Calculated properties

DFT (PBEsol) run on tetragonal ordered Mg0.5Cd0.5Te (I-42d, No. 122) finished: frequency of the lowest Γ-point optical mode (negative values denote imaginary frequencies) = 39.39 cm⁻¹, average electronic part of the relative permittivity = 6.907, n_∞ (orientational average) = 2.628